When a Ta atom (in Cl4Ta; bonded to 4 Cl, and to Ta of the surface) of the adsorbed product of the step TaCl5 → TaCl4* + Cl* on clean Ta(110) (coverage 0.81 per nm²) is calculated with r²SCAN+rVV10 (remark: the product may have lower forms), the length of the shortest tantalum–chlorine bond is 2.44 Å, the distance from Ta to its farthest bonded Cl neighbor is 2.52 Å, the length of the Ta–Ta bond to the surface is 2.45 Å and the height above the topmost non-hydrogen atom of the adsorbate-free surface is 2.1 Å.